[LDA] Ge3Bi11SeTe21 (space group P31m) (remark: doubtful: the moment doesn't fit the electron count, so bands are partly filled on this k-mesh): maximum atom-resolved spin moment = 0.077 Bohr magnetons